Computed values

According to r2SCAN+rVV10, a short-circuited bottom SrRuO3(001) (SrO-terminated) / tetragonal P4mm BaTiO3(001) / top Ir(001) capacitor (17 cation planes thick, ending in TiO2, cubic perovskite SrRuO3 and fcc Ir strained to fit the film, abrupt single-domain model, polarized away from the top interface, reached by spontaneous reversal from the opposite polarity, at the interface that the polarization points toward) (remark: not checked against measurements) has a number of contacts per unit area between film Ti and electrode Sr atoms of 25.4 per nm², a minimum d(Ti–Sr) across the interface (film Ti, electrode Sr) of 3.41 angstrom, a mean separation of film Ti and electrode Sr atoms in contact across the interface of 3.41 angstrom, a number of contacts per unit area between film Ba and electrode Sr atoms of 6.4 per nm², a minimum d(Ba–Sr) across the interface (film Ba, electrode Sr) of 3.99 angstrom and a mean separation of film Ba and electrode Sr atoms in contact across the interface of 3.99 angstrom.